According to PBEsol, Si: the Si(001) surface with 2 As and 4 H added, structure 4f42d2 has an energy change from the start of -2.42 eV.